| Formula | Symmetry | Theory | Remark | Calculated band gap [eV] | measured |
|---|---|---|---|---|---|
| NpCrOS2 | C2/m | HSE06 | - | 1.01 | - |
| tachyhydrite (CaMg2Cl6·12H2O) | - | HSE06 | - | 6.78 | - |
| ordered AgGaTe1.5S0.5 | C2 | HSE06 | - | 1.44 | - |
| NaCl-type TlBr | - | HSE06 | - | 2.71 | TlBr (cubic, Pm-3m): band gap 2.68 eV (298 K) |
| USc2Cs2S6 | C2/m | HSE06 | - | 2.48 | - |
| CrCu2K2Te4 | C2/m | r2SCAN+rVV10 | - | 0.00 | - |
| Zr3NiPt2Zn3 | P-62m | r2SCAN | - | 0.00 | - |
| A-site-ordered perovskite Mn4Cu3TmO12 | - | HSE06 | 4f levels left out | 0.00 | - |
| TiGeO4 | Cmmm | HSE06 | - | 2.90 | - |
| C15H17Cl2NO | Cc | r2SCAN+rVV10 | - | 3.49 | - |
| Ga2CuO4 | I41/amd | r2SCAN | - | 0.54 | Ga2CuO4 (amorphous): optical gap 3.59 eV (film, as-deposited by RF sputtering, not crystallized, Tauc plot) |
| Ra2NF | R-3m | r2SCAN+rVV10 | - | 1.05 | - |
| Rb2SnVI6 | Fm-3m | r2SCAN+U+rVV10 | - | 2.28 | - |
| Rb3MnSc2S6 | C2/m | HSE06 | - | 1.42 | - |
| CuU2Si2O10(OH)2·6H2O | P-1 | r2SCAN+U | - | 2.51 | - |
| FeDyTeO6 | P-31c | HSE06 | 4f levels left out | 3.87 | - |
| K2TlIrBr6 | R-3 | HSE06 | - | 2.68 | - |
| NbTaO5 | Pnma | HSE06 | - | 3.94 | - |
| AlMgLa3Se7 | P63 | HSE06 | - | 2.89 | - |
| Pu2DyBa3O9 | P-3m1 | HSE06 | 4f levels left out | 1.14 | - |
| Mo2TiS4 | C2/m | HSE06 | - | 0.30 | - |
| GaHf4C2Te | P-6m2 | r2SCAN | - | 0.00 | - |
| Li3Sc2PuTe6 | C2/m | HSE06 | - | 1.35 | - |
| TlAgCeBr6 | P-31c | HSE06 | - | 1.46 | - |